DFT results

According to scalar-relativistic r2SCAN, the isolated neutral He–Re diatomic system (most stable electronic state found) has a highest occupied molecular orbital (HOMO) energy at r = 0.8 Å of -5.69 eV, a highest occupied molecular orbital (HOMO) energy at r = 0.9 Å of -5.51 eV, a highest occupied molecular orbital (HOMO) energy at r = 1 Å of -4.01 eV, a highest occupied molecular orbital (HOMO) energy at r = 1.1 Å of -3.86 eV, a highest occupied molecular orbital (HOMO) energy at r = 1.2 Å of -4.63 eV and a highest occupied molecular orbital (HOMO) energy at r = 1.3 Å of -4.55 eV.
At the ωB97X-D3(BJ) level, gaseous SnF2(NH2) (name: amidodifluorotin) shows a Hirshfeld partial charge on tin of 0.65 e, a charge on each fluorine atom by Hirshfeld partitioning of -0.30 e, a net Hirshfeld charge on the amido (NH2) group of -0.05 e, a Hirshfeld spin population ρ_spin(Sn) of 0.57, a Hirshfeld spin population on each F atom of 0.07 and a Hirshfeld spin population of the amido group of 0.28.
According to PBEsol ΔSCF on r2SCAN+rVV10 geometries, a Ru atom (bonded to 4 O) of intact adsorbed RuO4 on 0.25 ML O(hcp)/Ru(0001)-(2×2) (at a coverage of 0.99/nm²) (remark: not checked against measurements; partly dissociated, with a bond stretched by over 18%; at best metastable, as a reacted form is lower; less sure for a transition metal in a compound) has a XPS chemical shift of Ru 3d5/2 vs. Ru bonded to 4 O in RuO4(g) (adsorbate-free surface work function added) of -8.40 eV.
According to scalar-relativistic CCSD(T), the isolated neutral Zn–Mo diatomic system (lowest electronic state found, relative to the separated-atom limit) (remark: not checked against measurements) has an interatomic potential at 0.3 Å of 8054.6 eV, an interatomic potential at 0.35 Å of 5424.9 eV, an interatomic potential at 0.4 Å of 3757.3 eV, an interatomic potential at 0.45 Å of 2682.0 eV, an interatomic potential at 0.5 Å of 1976.0 eV and an interatomic potential at 0.6 Å of 1058.6 eV.